Computed values

Crystal & Space group & System & Theory & Remark & Specific surface energy [J/m²] \\
\hline
VMo4 & R-3m, rhombohedral & (0001) face, 17.9 Å film & vdW-DF3-opt2 & doubtful: it includes the strain energy of another functional's geometry & 3.47 \\